DFT results

NbGa2 [Cmmm] by r²SCAN -> shear modulus 69 GPa, Young's modulus 177 GPa
Hg2CdZnS4 [Cm, monoclinic] by r²SCAN -> shear modulus 19 GPa, Young's modulus 51 GPa
SnGe8 [P-3, trigonal] by r²SCAN+rVV10 -> shear modulus 50 GPa, Young's modulus 120 GPa
ScGa3O6 [P2_1/m, monoclinic] by r²SCAN -> shear modulus 74 GPa, Young's modulus 193 GPa
Ni3PtO8 [P4_332, cubic] by r²SCAN+U -> shear modulus 67 GPa, Young's modulus 168 GPa
RbTh2(AsO4)3 [C2/c] by r²SCAN -> shear modulus 41 GPa, Young's modulus 106 GPa
Bi3TiF13 [Cmcm, orthorhombic] by r²SCAN -> shear modulus 18 GPa, Young's modulus 46 GPa
Cs2S3O10 [P-1, triclinic] by r²SCAN+rVV10 -> shear modulus 6 GPa, Young's modulus 17 GPa
Cd2B2O5 [P-1] by r²SCAN -> shear modulus 33 GPa, Young's modulus 90 GPa
TaV13S26 [P-3, trigonal] by r²SCAN -> shear modulus 32 GPa, Young's modulus 79 GPa
Ba2ZnO2Cl2 [Cmce, orthorhombic] by r²SCAN -> shear modulus 27 GPa, Young's modulus 69 GPa
Be2GaPN4 [Pc, monoclinic] by r²SCAN -> shear modulus 164 GPa, Young's modulus 394 GPa